Calculated properties

Crystal, Functional, Remark, Result
tetragonal IrO2(110) contact to cubic MgO(100), r2SCAN+rVV10 with HSE06 band edges, this method failed a lab check: a barrier's change between two metals on one substrate, electron barrier 4.48 eV; hole barrier 2.21 eV
trigonal MgBr2(0001)/trigonal Se(10-10) interface, r2SCAN+rVV10, -, work of separation 0.197 J/m²; shortest distance across 3.56 Å; interface dipole -0.0730 eV
CdSe(10-10)–PtSi interface, r2SCAN, -, interface energy 0.949 J/m²
tetragonal SnO2(100) on orthorhombic SrSi6N8(100), r2SCAN+rVV10 with HSE06 band edges, -, valence offset (film less substrate) -1.56 eV; conduction offset (film less substrate) -3.15 eV
trigonal SnSe2(0001) on monoclinic ScAl3N4(010) [wurtzite (11-20)], r2SCAN+rVV10 with HSE06 band edges, -, valence offset (film less substrate) 0.180 eV; conduction offset (film less substrate) -3.59 eV
R3m BaTiO3(11-20) on P-3m1 Cs2PtC2(10-10), r2SCAN+rVV10 with HSE06 band edges, -, valence offset (film less substrate) -3.51 eV; conduction offset (film less substrate) -1.36 eV
PtSTe on PtSeS, r2SCAN+rVV10, -, binding energy 15.8 meV/Å²; spacing 3.50 Å; interface dipole -0.415 eV
"tetragonal LaOBr(001) on tetragonal TmOI(001), coincidence cell 2", r2SCAN+rVV10 with HSE06 band edges, 4f levels left out, valence offset (film less substrate) -1.18 eV; conduction offset (film less substrate) -0.166 eV